Simulation summary

## GeGaSbSe in No. 156, 2D sheet, 1 layer
rVV10 results
cleavage energy: 0.38 J/m2

## Ta2PtPd4 in No. 12, (100) surface, 4.4 Å film
DFT-r2SCAN results
work function: 4.45 eV

## BaVS3 in Cmc21, (110) surface, 17.2 Å film
HISS results
largest spin moment on one atom: 1.234 μB

## Hf4ZnAlN2 in No. 187, (11-20) surface, 4.8 Å film
PET-OMat-S (machine-learned potential) results
surface energy: 1.85 J/m2

## Co2Ag3Cu in P3m1
DFT-PBEsol results
density of states within about 0.2 eV of the Fermi level: 0.839 states/eV per atom
spin polarisation near the Fermi level: -62.73 %
shear modulus (Hill average): 49.52 GPa
Young's modulus (Hill average): 133.8 GPa
elastic constant C11: 241.6 GPa
elastic constant C12: 140.2 GPa

## In4Bi3SbO8 in No. 166
DFT-PBEsol results
calculated band gap: 0.00 eV

## 1T-NbSe2 in P-3m1, V substituting for Nb, 1 in 9
DFT-r2SCAN results
remark: doubtful
net spin moment of the cell: 3.387 μB

## BaO2 in No. 62
AM05 results
calculated band gap: 2.69 eV